Simulation summary

compound; system; method; remark; molecular adsorption energy (negative if bound) [eV]
a-HfO2 (6.7 OH/nm²); "Hf(NO3)4 adsorbed on a full inhibitor layer of butanethiol (bound by BuSH + OH* → C4H9S* + H2O; 3.3 per nm²), less one molecule per cell,, in-plane cell area 1.19 nm²"; ωB97M-V//r2SCAN+rVV10; "not checked against measurements; one patch of a glass that a learned potential made"; -1.80